Crystal	Space group	Functional	Remark	Formation energy per atom [eV per atom]
C2Ga2TaV3	P3m1, trigonal	HSE06	doubtful: it includes the strain energy of another functional's geometry	-0.62